Computed values

Formula  Space group  System  Method  Remark  Result
LaGaSi  I41md, No. 109  -  r²SCAN+rVV10  -  bulk modulus K 83 GPa
DyPt2In  P63/mmc, No. 194  (10-16) slab  r²SCAN  -  surface energy 1.33 J m⁻²
mitrofanovite Pt3Te4  R-3m  -  vdW-DF-cx  -  E_f -0.35 eV/atom
zinc-blende ZnPo  -  -  HSE  -  calculated band-gap energy 0.54 eV
DyPt4In4  P63/mmc  (11-20) surface  r²SCAN  -  surface energy 1.14 J m⁻²
Gd8BiAl7O24  P-1, No. 2  (100) slab  r²SCAN  may be polar  surface energy 1.26 J m⁻²
LiY3Ga2  P-3m1, No. 164  -  r²SCAN  -  elongation ratio of the Wulff shape 1; ECS flatness 1.034; percentage of total facet area from the dominant form in the equilibrium morphology 17 %; weighted surface energy of the Wulff shape 1.12 J m⁻²; ΔEf (5 nm particle) -0.288 eV/atom; equilibrium crystal shape (ECS) sphericity Ψ 0.97
PtAu15  P-6m2  -  r²SCAN  -  magnetization M 0.00 μB/atom
Rb2MgO2  Ibam, No. 72  (010) slab  HSE06, as a correction to r²SCAN+rVV10  about 0.9 eV less on a face of like energy  HSE06 ionization potential of the most stable surface 3.10 eV; HSE06 electron affinity -1.01 eV
FeV2O6  C2/c, No. 15  -  r²SCAN+U  -  maximum on-site magnetic moment 3.44 μ_B; Js 0.00 T; magnetic energy difference ΔE = E_other − EFM (lowest-energy other order) -1 meV per magnetic atom
Sr2MnHfO6  I4/m, No. 87  -  r²SCAN  -  calculated band-gap energy 2.52 eV
Cu15Al4Ge  P4/mmm, No. 123  -  r²SCAN  -  mean formation energy of a set of vacancies 0.63 eV